When a random solid solution of Sc₀.₂₅Hf₀.₇₅Ge₂ [Cmcm, #63] is calculated with DFT (r2SCAN), the mean nearest neighbour distances (Hf–Ge) is 2.88 Å and the mean nearest neighbour distances (Sc–Ge) is 2.88 Å.
When a random solid solution of Al₀.₀₇₇Sc₀.₉₂₃N [Fm-3m, #225] is calculated with DFT (r2SCAN), the mean nearest neighbour distances (Sc–N) is 2.24 Å and the mean nearest neighbour distances (Al–N) is 2.17 Å.
When a random solid solution of Cu₂ZnGeS₃.₅₈₃Se₀.₄₁₇ [I-42m, #121] is calculated with DFT (r2SCAN), the mean nearest neighbour distances (Cu–S) is 2.28 Å, the mean nearest neighbour distances (Cu–Se) is 2.40 Å, the mean nearest neighbour distances (Zn–S) is 2.35 Å, the mean nearest neighbour distances (Zn–Se) is 2.45 Å, the mean nearest neighbour distances (Ge–S) is 2.26 Å and the mean nearest neighbour distances (Ge–Se) is 2.37 Å.
We ran r2SCAN+rVV10 on a random solid solution of Nb₃TeSe₃ [P6₃/m, #176] and found that its mean nearest neighbour distances (Nb–Te) is 2.82 Å and its mean nearest neighbour distances (Nb–Se) is 2.68 Å.
When a random solid solution of Mg₀.₈₇₅Ni₀.₁₂₅TiO₃ [R-3, #148] is calculated with r2SCAN+U, the mean nearest neighbour distances (Ni–O) is 2.09 Å and the mean nearest neighbour distances (Mg–O) is 2.10 Å.
When a random solid solution of Hf₀.₀₅₁W₀.₉₄₉S₂ [R3m, #160] is calculated with r2SCAN+rVV10 (remark: The semilocal gap was 0.12 eV narrower at other k-points than at the end members' valleys, so the gap is too wide by about that), the mean nearest neighbour distances (W–S) is 2.41 Å and the mean nearest neighbour distances (Hf–S) is 2.50 Å.
We ran DFT (r2SCAN) on a random solid solution of BaNb₀.₂₅Zr₀.₇₅O₃ [Pm-3m, #221] and found that its mean nearest neighbour distances (Zr–O) is 2.10 Å and its mean nearest neighbour distances (Nb–O) is 2.05 Å.
When a random alloy of La1.5Bi0.5Sn2O7 [Fd-3m] is calculated with DFT (r2SCAN), the mean nearest neighbour distances (La–O) is 2.56 Å and the mean nearest neighbour distances (Bi–O) is 2.58 Å.
When a random alloy of InAlO3 [R-3c] is calculated with DFT (r2SCAN), the mean nearest neighbour distances (In–O) is 2.17 Å and the mean nearest neighbour distances (Al–O) is 1.97 Å.
We ran DFT (r2SCAN) on a random solid solution of V₃SeTe₃ [C2/m, #12] and found that its mean nearest neighbour distances (V–Se) is 2.63 Å and its mean nearest neighbour distances (V–Te) is 2.78 Å.
When a random solid solution of GaSb₀.₀₆₂N₀.₉₃₈ [P6₃mc, #186] is calculated with DFT (r2SCAN), the mean nearest neighbour distances (Ga–N) is 1.97 Å and the mean nearest neighbour distances (Ga–Sb) is 2.40 Å.
When a random alloy of Zr0.625Hf0.375O2 [P21/c] is calculated with DFT (r2SCAN), the mean nearest neighbour distances (Zr–O) is 2.16 Å and the mean nearest neighbour distances (Hf–O) is 2.15 Å.
When a random solid solution of MnRh₀.₇₅Pt₀.₂₅ [Pm-3m, #221] is calculated with DFT (r2SCAN), the mean nearest neighbour distances (Mn–Pt) is 2.66 Å and the mean nearest neighbour distances (Mn–Rh) is 2.64 Å.
We ran DFT (r2SCAN) on a random solid solution of Lu₂Ru₀.₇₅Sn₁.₂₅O₇ [Fd-3m, #227] and found that its mean nearest neighbour distances (Ru–O) is 2.00 Å and its mean nearest neighbour distances (Sn–O) is 2.04 Å.
When a random solid solution of Pt₀.₅₀₈Ir₀.₄₉₂ [Fm-3m, #225] is calculated with DFT (r2SCAN), the mean nearest neighbour distances (Ir–Ir) is 2.73 Å, the mean nearest neighbour distances (Ir–Pt) is 2.76 Å and the mean nearest neighbour distances (Pt–Pt) is 2.77 Å.
We ran DFT (r2SCAN) on a random solid solution of Y₀.₁₃₃In₀.₈₆₇N [P6₃mc, #186] and found that its mean nearest neighbour distances (In–N) is 2.17 Å and its mean nearest neighbour distances (Y–N) is 2.24 Å.